Simulation summary

Q: What does DFT (r2SCAN) give for monoclinic H10Mg3Sr2 (space group C2/m)?
A: The electronic permittivity by r2SCAN is 3.97.

Task: estimate the DFT (r2SCAN) result for CsAgTe (space group Pnma).
Answer: electronic permittivity by r2SCAN 4.10

Task: estimate the DFT (r2SCAN) result for Sr2GeP4 (space group P-4c2).
Answer: electronic permittivity by r2SCAN 11.41

Q: What does DFT (r2SCAN) give for LuAuO2 (space group P63/mmc)?
A: The electronic permittivity by r2SCAN is 5.37.

Task: estimate the DFT (r2SCAN) result for orthorhombic BaLu2O5Zn (space group Pnma).
Answer: electronic permittivity by r2SCAN 4.27

Task: estimate the DFT (r2SCAN) result for Rb2MgHgF6 (space group Fm-3m).
Answer: electronic permittivity by r2SCAN 2.33

Task: estimate the DFT (r2SCAN) result for rhombohedral Lu2Po2Te (space group R-3m).
Answer: electronic permittivity by r2SCAN 10.49

Q: What does DFT (r2SCAN) give for Na2BeSiO4 (space group Pc)?
A: The electronic permittivity by r2SCAN is 2.51.

Task: estimate the DFT (r2SCAN) result for triclinic Al8BaSrTe14 (space group P1).
Answer: electronic permittivity by r2SCAN 6.73

Q: What does DFT (r2SCAN) give for Rb2SbCl6 (space group P4/mmm)?
A: The electronic permittivity by r2SCAN is 4.49.

Q: What does DFT (r2SCAN) give for NaAgI2 (space group P4/mmm)?
A: The electronic permittivity by r2SCAN is 4.74.

Q: What does DFT (r2SCAN) give for pyrite-type MgTe2?
A: The electronic permittivity by r2SCAN is 8.65.

Q: What does DFT (r2SCAN) give for CsAsF6 (space group F-43m)?
A: The electronic permittivity by r2SCAN is 1.63.

Task: estimate the DFT (r2SCAN) result for Na2SrSe2 (space group P-3m1).
Answer: electronic permittivity by r2SCAN 4.02

Task: estimate the DFT (r2SCAN) result for orthorhombic Rb2S4Zn3 (space group Ibam).
Answer: electronic permittivity by r2SCAN 4.18

Task: estimate the DFT (r2SCAN) result for triclinic As7K3 (space group P-1).
Answer: electronic permittivity by r2SCAN 5.32